Calculated properties

When MnAmS3 (Pnma) is calculated with DFT (r2SCAN), the minimum manganese–sulfur bond distance d_min is 2.35 Å and the minimum americium–sulfur bond distance d_min is 2.93 Å.
We ran DFT (r2SCAN) on monoclinic Hf2 N2 O1 (C2/m) and found that its minimum hafnium–nitrogen bond distance d_min is 2.07 Å and its minimum hafnium–oxygen bond distance d_min is 2.07 Å.
We ran DFT (r2SCAN) on CaRu2Zn3 (P6/mmm) and found that its minimum ruthenium–zinc bond distance d_min is 2.57 Å and its minimum calcium–ruthenium bond distance d_min is 3.03 Å.
We ran DFT (r2SCAN) on hexagonal Cu1 Ni1 Si1 Sr1 (P6̄m2) and found that its minimum nickel–silicon bond distance d_min is 2.35 Å, its minimum copper–silicon bond distance d_min is 2.39 Å, its minimum strontium–nickel bond distance d_min is 2.95 Å and its minimum strontium–copper bond distance d_min is 3.04 Å.
We ran DFT (r2SCAN) on monoclinic Ga1 Ir1 O6 Sr2 (P2₁/c) and found that its minimum iridium–oxygen bond distance d_min is 1.92 Å, its minimum gallium–oxygen bond distance d_min is 1.95 Å and its minimum strontium–oxygen bond distance d_min is 2.50 Å.
We ran DFT (r2SCAN) on tetragonal In2 Mg1 Zn1 (P4/mmm) and found that its minimum magnesium–indium bond distance d_min is 3.10 Å and its minimum zinc–indium bond distance d_min is 3.10 Å.
When tetragonal As1 Mn1 Zr1 (I4/mmm) is calculated with DFT (r2SCAN), the minimum manganese–arsenic bond distance d_min is 2.64 Å and the minimum zirconium–arsenic bond distance d_min is 2.76 Å.
We ran r2SCAN+rVV10 on orthorhombic Cs1 Na1 Pd1 Sb2 (Cmcm) and found that its minimum palladium–antimony bond distance d_min is 2.67 Å, its minimum sodium–palladium bond distance d_min is 3.00 Å and its minimum cesium–antimony bond distance d_min is 3.84 Å.
When orthorhombic Ba1 Tb2 Te4 (Pnma) is calculated with r2SCAN+rVV10, the minimum terbium–tellurium bond distance d_min is 3.05 Å and the minimum barium–tellurium bond distance d_min is 3.53 Å.
We ran DFT (r2SCAN) on hexagonal Ge1 Pd1 Sc1 (P6̄m2) and found that its minimum palladium–germanium bond distance d_min is 2.49 Å and its minimum scandium–palladium bond distance d_min is 2.96 Å.
We ran DFT (r2SCAN) on Na2CaZrO4 (P2/m) and found that its minimum zirconium–oxygen bond distance d_min is 2.08 Å, its minimum calcium–oxygen bond distance d_min is 2.31 Å and its minimum sodium–oxygen bond distance d_min is 2.40 Å.
We ran r2SCAN+rVV10 on monoclinic P1 Te5 Y6 (C2/m) and found that its minimum yttrium–phosphorus bond distance d_min is 2.72 Å and its minimum yttrium–tellurium bond distance d_min is 3.05 Å.
When marcasite-type FeSe₂ is calculated with DFT (r2SCAN), the minimum iron–selenium bond distance d_min is 2.36 Å.
When tetragonal Nb1 Pd9 Zn2 (P4/mmm) is calculated with DFT (r2SCAN), the minimum palladium–zinc bond distance d_min is 2.69 Å, the minimum niobium–palladium bond distance d_min is 2.74 Å and the dNN(Pd–Pd) is 2.74 Å.
When monoclinic Ga1 Ni1 (C2/m) is calculated with DFT (r2SCAN), the minimum nickel–gallium bond distance d_min is 2.37 Å.
We ran r2SCAN+rVV10 on C13H11ClO4 (P-1) and found that its minimum carbon–hydrogen bond distance d_min is 1.08 Å, its minimum carbon–oxygen bond distance d_min is 1.20 Å, its dNN(C–C) is 1.36 Å and its minimum carbon–chlorine bond distance d_min is 1.84 Å.